monoclinic Mn2V3O8 (C2/m) by Meep, on r²SCAN+U with the gap of HSE06 => wire-grid extinction ratio at 248 nm 17.5 dB, wire-grid transmittance at 248 nm 56 %
NbSeSCl2 (P-1) by HSE06, with r²SCAN's spin-orbit correction => computed band gap in the photodiode 2.27 eV
wurtzite CdS by r²SCAN+rVV10 => lattice thermal conductivity along a at 300 K by the Boltzmann equation in r2SCAN 10.42 W/(m K), lattice thermal conductivity along b at 300 K by the Boltzmann equation in r2SCAN 10.42 W/(m K), lattice thermal conductivity along c at 300 K by the Boltzmann equation in r2SCAN 11.28 W/(m K), free path beyond which half of the heat is carried at 300 K by the Boltzmann equation in r2SCAN 89.6 nm, mean lattice thermal conductivity with one isotope of each element at 300 K by the Boltzmann equation in r2SCAN 11.14 W/(m K), share of the heat-carrying phonons' scattering that is by four-phonon collisions in r2SCAN with dispersion forces at 300 K 38.4 %; vs lab value: thermal conductivity = 14 W/(m K) (greenockite, in the basal plane), thermal conductivity = 20 W/(m K) (along c, 300 K)
cubic YZrFe4 (F-43m) by r2SCAN meta-GGA => energy of formation -0.08 eV/atom